First-principles data

- dehydrated amorphous SiO2 surface exposing strained silicon atoms and bearing 1.4 free OH groups per square nanometer, C atom (bonded to 3 H and Si; C-Si 1.86 Å; one of 2 alike) of intact adsorbed SiMe3(NMe2), surface coverage 0.69 nm⁻²: r²SCAN+rVV10 (remark: one small patch, and a learned potential made the glass; the surface is metastable, as it has a lower form) bond distance R(C–H) 1.09 Å, z coordinate relative to the highest non-hydrogen atom of the slab without adsorbate 1.9 Å
- Si(100)-(2×1), with one H on each dimer atom, C atom (in C11H21O2; bonded to 3 H and C; one of 6 alike) of reacted 2,2,6,6-tetramethyl-3,5-heptanedione (enol) (turned into C11H21O2 (with H from the slab, on Si)), coverage 0.42 per nm²: r²SCAN+rVV10 (remark: other products may be lower) bond distance R(C–H) 1.09 Å, d_C-C 1.54 Å, z coordinate relative to the highest non-hydrogen atom of the slab without adsorbate 5.8 Å